Simulation summary

r2SCAN+D3(BJ) run on Au3As in Pm-3m (remark: doubtful) finished: average high-frequency dielectric constant = 15.43, long-wavelength refractive index n_∞ averaged over polarisation directions = 3.928
LDA run on Rb2NaRhI5Br in Cm (remark: doubtful) finished: average high-frequency dielectric constant = 4.641, long-wavelength refractive index n_∞ averaged over polarisation directions = 2.154